Calculated properties

According to rVV10, a sheet of Sr2SnI6 in C2/m (2 layers) has an ionisation energy of 6.22 eV. According to LDA+U, Bi-site Sn (SnBi) in a sheet of NiBi2F8 (substituted fraction x = 1/6) (remark: not the ground state; doubtful) has an ionisation energy of 6.78 eV. According to DFT (LDA), the (100) surface of Ag3AsS4 in I-42m (5.6 Å film) has an ionisation energy of 5.89 eV. According to optB88-vdW, a nanosheet of MnPt3O8 in R-3m, rhombohedral (2-layer) (remark: not the ground state) has an ionisation energy of 7.19 eV. At the DFT (r2SCAN) level, the (11-20) surface of BaCoF6 in R-3m (3.6 Å film) shows an ionisation energy of 8.38 eV. At the hybrid DFT (HSE06) level, the (010) surface of In3GaPAs3 in Cm (6.3 Å film) shows an ionisation energy of 5.41 eV. At the DFT (r2SCAN) level, the (100) surface of CaGa2SiN4 in I-42m (12.3 Å film) shows an ionisation energy of 5.51 eV. According to MS1, the (010) surface of GaAlNSb in Cc, monoclinic (3.7 Å thick layer) has an ionisation energy of 5.26 eV.